compound & space group & case & method & remark & E_surf [J/m2] \\
\hline
Hf4Ti2Ta6Re3Au4 & Cmmm & (010) surface & DFT-PBEsol & - & 1.41 \\
V3Mn5Si16 & I4/mmm & (101) surface & DFT-r2SCAN & - & 1.98 \\
Cu6NbO8(1 0 1) & I422 & - & DFT-r2SCAN & - & 0.55 \\
PbGe12Si11O48(1 -1 0) & P1 & - & DFT-r2SCAN & may be polar & 1.60 \\
CaRh(OH)Te2(0001) & P3m1 & - & r2SCAN+rVV10 & - & 0.74 \\
Sm2Th2UO10(01-15) & R-3m & - & DFT-r2SCAN & - & 0.91 \\
Zr5Pb3O(11-22) & P63/mcm & - & DFT-PBEsol & - & 1.31 \\
Gd2GaHf3N3 & C2/m & (20-1) surface & DFT-r2SCAN & - & 1.86 \\
TiTa2CO2(0 1 1) & Amm2 & - & DFT-r2SCAN & - & 1.71 \\
Sr2MgTeO6(1 0 1) & I4/m & - & DFT-r2SCAN & - & 1.37 \\
NiAg4Sn4(21-30) & P-6m2 & no spin & DFT-r2SCAN & - & 0.76 \\
Ir(HF2)3(1 0 0) & Im-3 & - & r2SCAN+rVV10 & - & 0.10 \\